Simulation summary

According to DD-PBE0 on HSE06 geometries, the $\mathrm{Sc_{Si}}$-$\mathrm{O_{i}}$ complex in 4H-carborundum (No. 186) (4H polytype, charge 0, spin 1/2, on the quasi-cubic site of Si, about Cs symmetry, nucleus: Si with 4 C at 1.83 to 1.88 Å, 1.83 Å from the atom with the most spin, mean of 2 alike) has a spin density integrated over the atom's Voronoi cell of 0.006 electrons.
At the r2SCAN on HSE06 geometries level, the $\mathrm{C_{O}}$-$\mathrm{La_{Hf}}$ complex in ordered Hf$_{0.5}$Zr$_{0.5}$O$_2$ (No. 7) (polar orthorhombic phase, Hf and Zr in alternate (001) planes, charge 0, spin 1/2, on the O site with 2 Hf and 2 Zr at a mean 2.19 Å, about C1 symmetry, nucleus: Zr with 7 O at 2.00 to 2.58 Å and 1 C at 2.15 Å, 2.15 Å from the atom with the most spin) (remark: this charge is never the stable one) shows a spin density integrated over the atom's Voronoi cell of 0.002 electrons.
According to HSE06, the $\mathrm{Zr_{Al}}$-$\mathrm{V_{Al}}$ complex in w-aluminium nitride (charge 0, spin 1, about Cs symmetry, nucleus: Zr with 5 N at 1.95 to 2.57 Å, part of the defect, 4.27 Å from the atom with the most spin) has a spin density integrated over the atom's Voronoi cell of 0.004 electrons and an integrated d spin density inside the atomic PAW sphere of 0.002 electrons.
According to r2SCAN on HSE06 geometries, Re on Si's site in zinc-blende SiGe (F-43m) (an ordered alloy, charge 0, spin 1/2, about D2d symmetry, nucleus: Re with 4 Ge at 2.42 to 2.43 Å, part of the defect and with the most spin) has a spin density integrated over the atom's Voronoi cell of 0.879 electrons.
According to DD-PBE0 on HSE06 geometries, Si on Zr's site next to Ti on Zr's site in monoclinic ZrO2 (P21/c) (charge -1, spin 1/2, about C1 symmetry, nucleus: Ti with 7 O at 2.01 to 2.37 Å and 1 Si at 2.84 Å, part of the defect and with the most spin) has a spin density integrated over the atom's Voronoi cell of 0.896 electrons.
At the r2SCAN on HSE06 geometries level, the $\mathrm{Ca_{Hf}}$-$\mathrm{Nb_{Hf}}$ complex in monoclinic hafnium(IV) oxide (charge -2, spin 1/2, about C1 symmetry, nucleus: O with 1 Nb at 2.03 Å and 2 Hf at 2.06 to 2.11 Å, 2.03 Å from the atom with the most spin) shows a spin density integrated over the atom's Voronoi cell of 0.035 electrons.
According to PBEsol on HSE06 geometries, a $\mathrm{Mg_{i}}$ center in c-elemental silicon (charge +1, spin 1/2, about Td symmetry, nucleus: Si with 4 Si at 2.36 to 2.43 Å and 1 Mg at 2.78 Å, 2.78 Å from the atom with the most spin, mean of 6 alike) (remark: probably depends on the cell's size; sensitive to the k-mesh) has a spin density integrated over the atom's Voronoi cell of 0.009 electrons.
At the DD-PBE0 on HSE06 geometries level, Ge on P's site in zinc-blende GaP (F-43m) (charge 0, spin 1/2, about C1 symmetry, nucleus: P with 4 Ga at 2.36 to 2.39 Å, 3.81 Å from the atom with the most spin) (remark: sensitive to the k-mesh) shows a spin density integrated over the atom's Voronoi cell of 0.047 electrons.
At the r2SCAN on HSE06 geometries level, the $\mathrm{F_{O}}$-$\mathrm{V_{O}}$ complex in hexagonal lanthanum sesquioxide (charge -1, spin 1, on the O site with 6 La at a mean 2.73 Å and the O site with 4 La at a mean 2.39 Å, about Cs symmetry, nucleus: La with 7 O at 2.32 to 2.75 Å, 6.62 Å from the atom with the most spin, mean of 2 alike) shows a spin density integrated over the atom's Voronoi cell of 0.005 electrons.
According to HSE06, the $\mathrm{Al_{Sn}}$-$\mathrm{Nb_{Sn}}$ complex in rutile tin(IV) oxide (charge +1, spin 1/2, about Cs symmetry, nucleus: Sn with 6 O at 2.07 to 2.08 Å, 4.61 Å from the atom with the most spin) has a spin density integrated over the atom's Voronoi cell of -0.001 electrons.